According to rVV10, substitutional vanadium on the Mo site in MoAl5 in P6_322, No. 182 (substituted fraction x = 1/6) (remark: doubtful: it includes the strain energy of another functional's geometry) has a substitution energy of 0.43 eV.
At the r²SCAN+rVV10 level, substitutional Al on the Ga site in Zn3GaO4 in I-42m, No. 121 (substituted fraction x = 1/4) shows a substitution energy of -2.57 eV.
According to SevenNet-0 (machine-learned potential), V substituting for Si in orthorhombic ZnSiN2 in Pna21 (1 in 8) has a substitution energy of 1.82 eV.
At the PET-OMAD-S (machine-learned potential) level, substitutional Cu on the Mg site in Mg2Pt9Ag in P4/mmm, No. 123 (substituted fraction x = 1/4) shows a substitution energy of 1.91 eV.
At the HSE level, substitutional Re on the W site in WGe2 in I4/mmm, No. 139 (substituted fraction x = 1/9) shows a substitution energy of 0.14 eV.
According to HSE, substitutional Zn on the Ag site in Ba3Pd7Ag2 in C2/m, No. 12 (substituted fraction x = 1/6) has a substitution energy of -0.69 eV.
At the rVV10 level, substitutional Sr on the Nb site in 2H-NbS2 in P6_3/mmc, No. 194 (substituted fraction x = 1/8) shows a substitution energy of 2.24 eV.
At the PET-OMat-S (machine-learned potential) level, Al substituting for In (site 6 of 6) in ZnIn6GeN8 in Pm (1 in 12) shows a substitution energy of -2.71 eV.